Simulation summary

Crystal; Space group; Method; Result
AlNiPd2; Fmmm; r2SCAN; magnetization M 0.0 μB per atom
CuPt3Ca2Sb4; P-4m2; r2SCAN; "L* 67; a* 8; CIELAB yellow-blue coordinate b* -4; chroma in the CIE L*a*b* colour space 9"